Calculated properties

RbLiSiH6 [P312]; DFT (r2SCAN); NN Si–H separation 1.60 angstrom; NN Li–H separation 1.92 angstrom; NN Rb–H separation 2.68 angstrom